DFT results

Calculations on Ta2TiSi3C6 (P3m1) (+1.2% shear strain between [0001] and [11-20]) with MACE-MPA-0 (machine-learned potential) yield a lowest optical phonon at the zone centre (negative if imaginary) of 47.37 cm⁻¹.
Calculations on Ga2Al5P4As3 (R3m) with PET-MAD-S 1.6 (machine-learned potential) yield a lowest optical phonon at the zone centre (negative if imaginary) of 44.70 cm⁻¹.
Calculations on BaB2ZrO6 (R-3) with DFT (PBEsol) yield a lowest optical phonon at the zone centre (negative if imaginary) of 72.10 cm⁻¹, a mean electronic relative permittivity of 3.544, a long-wavelength refractive index (mean over directions) of 1.883 and a birefringence (extraordinary less ordinary index) of -0.165.
Calculations on SnPb2SiO8 (C2/m) with r2SCAN meta-GGA yield a lowest optical phonon at the zone centre (negative if imaginary) of 68.37 cm⁻¹, a mean lattice thermal conductivity at 300 K of 10.83 W/(m K) and a mean lattice thermal conductivity at 300 K with a single isotope of each element of 10.88 W/(m K).